{"compound": "tetragonal Cs2Rb5Au3O2", "space_group": "I4/mmm", "method": "r2SCAN", "conduction-band effective mass [m_0]": 0.58}
{"compound": "tetragonal VNiZn", "space_group": "I4mm", "method": "r2SCAN", "magnetization M [μB/atom]": 0.0}
{"compound": "Fe3Co", "space_group": "Cmcm", "method": "r2SCAN", "bulk resistivity times mean free path along the axis where the product is largest [×10⁻¹⁶ Ω m²]": 12.8, "transport spin polarisation [%]": 73}
{"compound": "tetragonal Hf3Cu2Au", "space_group": "P4mm", "method": "r2SCAN", "bulk modulus −V(∂P/∂V) [GPa]": 139}